When Ta2NbN3 in P-62m is calculated with PET-OMat-S (machine-learned potential), the average volume per atom is 11.0 A^3/atom.

We ran GGA-PBEsol on Li2TaNbO6 in R3 (1 + 1 superlattice) and found that its hole eff. mass (directional harmonic avg.) is 2.056 mₑ.

We ran PET-OMat-S (machine-learned potential) on CoCu in P4/mmm (3 + 3 superlattice) and found that its average volume per atom is 11.3 A^3/atom.

We ran GGA-PBEsol on SnGeSi4 in Pmma (2 + 2 superlattice) and found that its K_0 is 77 GPa.

We ran PBE+D3(BJ) on a 2D form of InGaTe2 (remark: doubtful) and found that its electron affinity is 4.01 eV.

We ran HSE06@PBE on Zn2SnSiO6 in R3 and found that its calculated energy gap is 3.97 eV.

We ran GGA-PBE on Mg2TlInH6 in P4/mmm (2 + 2 superlattice) and found that its formation energy from the elements is 0.10 eV/atom.

When In2AlGaO6 in P-6m2 (1 + 1 superlattice) is calculated with AM05 (remark: doubtful: it includes the strain energy of another functional's geometry), the formation energy from the elements is -1.98 eV/atom.

When BaCdAsF in P4/nmm is calculated with GGA-PBE, the electron band mass is 0.25 mₑ.

We ran BLYP+D3 on a 2D form of Al2SeS (two layers, parallel, Se over Al) (remark: doubtful) and found that its E_vac − E_VBM is 5.39 eV.

We ran GGA-PBEsol on BaAsBr in Cc and found that its mean nearest-neighbour (NN) distance of arsenic for a coordination number of 2 is 2.748 Å.

When CsSnI2Br perovskite in P4/mmm is calculated with r²SCAN, the formation energy from the elements is -1.27 eV/atom.